DFT-HSE06 gives Cl8Hg2PdTl2 (space group C2/m, #12) a calculated electronic band gap of 2.92 eV.